| crystal | space group | case | theory | remark | thermopower S with 1e+18 carriers/cm³ at 300 K [μV/K] | thermopower S with 1e+19 carriers/cm³ at 300 K [μV/K] | thermopower S with 1e+20 carriers/cm³ at 300 K [μV/K] | thermopower S with 1e+21 carriers/cm³ at 300 K [μV/K] |
|---|---|---|---|---|---|---|---|---|
| Ba₂Cu₂HfS₅ | #12 | p-type carriers | r2SCAN+SOC | The undoped crystal's own electrons and holes change the coefficient by 10 μV/K or more up to 10¹⁹ per cm³ at 600 K and up to 10²⁰ at 900 K, and the second set's often at heavier doping and lower temperature too. Those values, of which some even have their sign reversed, hang on the gap, and on giving electrons and holes the same relaxation time. r2SCAN usually makes a gap too narrow. HSE06 gives these bands a gap of 1.07 eV | 472 | 278 | 116 | 61 |
| BGaO₄Sn | #62 | p-type carriers | HSE06+SOC | - | 576 | 379 | 190 | 52 |